SrMgTiPt₂ (100) [I4̄m2], 6.4 Å thick | DFT-HSE06 (remark: doubtful: it includes the strain energy of another functional's geometry) | surface energy γ 1.14 J/m2
MgIn₂As₂ [P6₃/mmc] | r²SCAN+rVV10+SOC | DOS within ~0.2 eV of E_F 0.056 states/eV per atom
SnZnS₂ [P6₃mc] | DFT-HSE06 | theoretical minimum vertical band gap 2.212 eV
Ba2Cu2O3, (100) film, about 13 Å thick (on the ordered crystal's own axes) | DFT-HSE06 | theoretical VBM–CBM gap 3.27 eV
LaPtGaN [P4/nmm], neutral Ga-on-La antisite defect, 32-atom supercell | DFT-r2SCAN | DOS within ~0.4 eV of E_F 0.306 states/eV per atom
LaScGa2 [Fm-3m], (110) surface, 5.0 Å film | PET-OMat-S (machine-learned potential) | surface energy γ 0.79 J/m2
ZrSHBr [R3m], 2D form, N = 4 layers | r²SCAN+D3(BJ)-ATM (remark: doubtful) | electron affinity χ 6.97 eV
ScFe₂CP [Cmcm], neutral vacant Fe site, pure-element reservoirs, 30-atom supercell | DFT-PBEsol | defect formation energy 2.65 eV
CsRb₂YI₆ [R3], Te substituting for I (site 1 of 2), 1 in every 18 substituted | r²SCAN+D3(BJ)-ATM | theoretical widest band gap in the vicinity of the Fermi level 2.269 eV | theoretical energy gap between occupied and unoccupied states 0.892 eV
MgPt₄Ni₃Pd [Fmm2] | DFT-HSE06 | DOS within ~0.4 eV of E_F 0.325 states/eV per atom | electron spin polarization in an energy window around E_F -14.95 % | largest local magnetic moment (spin contribution) 1.362 Bohr magnetons
PtNi₃ (112̄0) [R3̄m], 3.9 Å thick | MACE-MPA-0 (machine-learned potential) | surface energy γ 2.07 J/m2
Hf₂Pt₉Bi [P4/mmm], neutral Hf-on-Pt antisite defect (site 3 of 4), pure-element reservoirs, 24-atom supercell | DFT-HSE06 (remark: doubtful: it includes the strain energy of another functional's geometry) | defect formation energy 1.20 eV
Nb₅Ir₄Pd (110) [P4/mmm], 8.0 Å thick | DFT-r2SCAN | DOS within ~0.2 eV of E_F 0.857 states/eV per atom
Rb₂N₃I [P4/mbm], Se substituting for I, 1 in every 8 substituted | DFT-HSE06 | theoretical widest band gap in the vicinity of the Fermi level 2.944 eV | theoretical energy gap between occupied and unoccupied states 1.598 eV | total magnetization of the cell 1 Bohr magnetons
15R-SiC [R3m], Ag substituting for Si (site 2 of 5), 1 in 20 | DFT-HSE06 | theoretical widest band gap in the vicinity of the Fermi level 0.867 eV | theoretical energy gap between occupied and unoccupied states 0.000 eV [experiment: undoped SiC (15R, R3m): band gap = 3.0 eV (indirect)]
SrB2MnO6 [R-3], neutral O vacancy, 40-atom cell | DFT-r2SCAN | total magnetization of the cell 14 Bohr magnetons | largest local magnetic moment (spin contribution) 3.440 Bohr magnetons
TiRhSi (100) [Pnma], 9.3 Å thick | DFT-PBEsol | DOS within ~0.2 eV of E_F 0.696 states/eV per atom
ScCu₉Al₂ [C2/m], neutral O in an interstitial position, pure-element reservoirs, 36-atom supercell | r²SCAN+D3(BJ)-ATM (remark: doubtful: it includes the strain energy of another functional's geometry) | defect formation energy -3.05 eV
Mn2B [I4/mcm], Mg substituting for Mn, 1 in 16 | DFT-PBEsol (remark: doubtful) | DOS within ~0.4 eV of E_F 0.909 states/eV per atom | electron spin polarization in an energy window around E_F 5.95 % | total magnetization of the cell 3.439 Bohr magnetons | largest local magnetic moment (spin contribution) 0.983 Bohr magnetons
NbRuRhAl [P4mm], (110) surface, 8.5 Å film | DFT-PBEsol | DOS within ~0.2 eV of E_F 0.609 states/eV per atom
ZnN6 [P1], Ni substituting for Zn, 1 in 4 | DFT-r2SCAN (remark: doubtful: a label or description may not fit the structure that was computed) | ⟨d⟩ from the doped site to its 4 NNs 2.047 angstrom
Mo₂Ir₃Co₃ [P6̄m2], Ru substituting for Co, 1 in every 9 substituted | DFT-r2SCAN | DOS within ~0.4 eV of E_F 0.600 states/eV per atom | electron spin polarization in an energy window around E_F -7.40 % | total magnetization of the cell 9.696 Bohr magnetons | largest local magnetic moment (spin contribution) 1.539 Bohr magnetons
CaPtPdIn (110) [F4̄3m], 7.1 Å thick | DFT-HSE06 | DOS within ~0.2 eV of E_F 0.323 states/eV per atom
Rb₂AgRhCl₆ [P3̄m1] | HISS | electron effective mass 1.30 mₑ